Computed values

An O atom (neighbours Ga at 1.97 Å (which has 6 O), In at 2.10 Å (5 O), In at 2.19 Å (6 O), In at 2.29 Å (6 O)) in amorphous In-Ga-O with In:Ga = 3:1 (defect-free quenched configuration #7) was studied in r2SCAN ΔSCF (remark: not checked against measurements; a learned potential made the glass), where its O 1s XPS binding energy shift vs. the mean over O atoms in the defect-free film equals 0.21 eV.

An O atom (neighbours Ga at 1.95 Å (which has 4 O), Zn at 2.04 Å (4 O), In at 2.20 Å (5 O), In at 2.29 Å (7 O); 2.91 Å from the defect) at an O vacancy holding one H (charge -1; as H on metal; the missing O was bonded to 1 In, 1 Ga and 2 Zn; nearest metals Ga at 1.8 Å, Zn at 1.8 Å, In at 2.4 Å, Zn at 2.4 Å and Ga at 2.6 Å) in amorphous In-Ga-Zn oxide (In:Ga:Zn = 3:2:1) was studied in HSE06 ΔSCF on r2SCAN geometries (remark: not checked against measurements; a learned potential made the glass; it may ionize in a larger cell; metals trap two of the electrons, and in HSE06 such forms are almost never as stable as charge +1; without the cell's charged background, about 0.2 eV higher per unit of positive charge), where its O 1s XPS binding energy shift vs. the mean over O atoms in the defect-free film equals 0.07 eV.

An O atom (bonded to 2 Si at 1.63 to 1.65 Å with an angle of 123°; 3.4 Å from the defect's centre; 0.3 Å into the amorphous SiO2 from the interface) at interstitial H (charge 0; spin moment 1 μB; 0.1 Å into the 4H-SiC from the interface) in a stack of SiO<sub>2</sub> on (1-100)-oriented SiC (4H polytype) was studied in PBEsol ΔSCF on HSE06 geometries (remark: atoms' shifts narrowly missed their lab check; one small model of the interface; the mean of any spin-split line), where its O 1s core-level shift with respect to the mean binding energy in the interior of a-SiO<sub>2</sub> without the defect equals -0.68 eV.

Within r2SCAN ΔSCF on HSE06 geometries, an O atom (bonded to 3 Al at 1.78 to 1.85 Å; 3.2 Å from the defect's centre; 2.7 Å into the amorphous Al2O3 from the interface at the Si face (0001) of 4H-SiC) at an O vacancy (charge +2; 2.9 Å into the amorphous Al2O3 from the interface at the Si face (0001) of 4H-SiC) in a stack of Al2O3 on 4H-SiC(0001) (remark: atoms' shifts narrowly missed their lab check; one small model of the interface; includes a wider rearrangement of the stack; atoms move off their sites) is found to have an O 1s core-level shift relative to the same atom in the defect-free structure of 0.83 eV.

An O atom (bonded to 2 Si at 1.61 to 1.63 Å with an angle of 147°; 2.6 Å into the amorphous SiO2 from the Si0.5Ge0.5/SiO2 interface at the channel's lower face) in a stack of HfO<sub>2</sub>/SiO<sub>2</sub>/strained-Si<sub>0.5</sub>Ge<sub>0.5</sub>(001) stack (Si in-plane lattice parameter) was studied in HSE06 ΔSCF (remark: atoms' shifts narrowly missed their lab check; one small model of the interface; the alloy is an ordered stand-in), where its O 1s XPS chemical shift referenced to the mean line in the interior of the amorphous SiO<sub>2</sub> above the channel equals -0.06 eV.

Within LAK ΔSCF on r2SCAN geometries, an O atom (neighbours Ga at 1.83 Å (which has 4 O), Zn at 1.89 Å (4 O), Zn at 1.90 Å (4 O)) in amorphous Ga-Zn oxide (Ga:Zn = 1:1) (defect-free, quenched sample 3) (remark: not checked against measurements; a learned potential made the glass) is found to have an O 1s XPS binding energy shift vs. the mean over O atoms in the defect-free film of -0.24 eV.

An O atom (neighbours Ga at 1.90 Å (which has 4 O), Ga at 1.93 Å (4 O), Zn at 2.04 Å (4 O), In at 2.33 Å (5 O); 3.16 Å from the defect) at an O vacancy (charge 0; the missing O was bonded to 2 In and 2 Zn; nearest metals In at 1.5 Å, Zn at 1.8 Å, Zn at 2.2 Å, Ga at 3.0 Å and In at 3.1 Å) in amorphous mixed oxide of indium, gallium and zinc in the atomic proportions 1:1:4 was studied in LAK ΔSCF on r2SCAN geometries (remark: not checked against measurements; a learned potential made the glass), where its O 1s XPS binding energy shift vs. the mean over O atoms in the defect-free film equals 0.73 eV.

An O atom (neighbours Ga at 1.85 Å (which has 4 O), Zn at 1.93 Å (4 O), Zn at 1.96 Å (4 O); 3.1 Å from the defect) at an O vacancy (charge 0; the missing O was bonded to 4 Zn; nearest metals Zn at 1.6 Å, Zn at 1.7 Å, Zn at 1.9 Å, Zn at 2.4 Å and Zn at 3.1 Å) in amorphous Ga-Zn oxide (Ga:Zn = 1:5) was studied in HSE06 ΔSCF on r2SCAN geometries (remark: not checked against measurements; a learned potential made the glass), where its O 1s XPS binding energy shift vs. the mean over O atoms in the defect-free film equals -0.16 eV.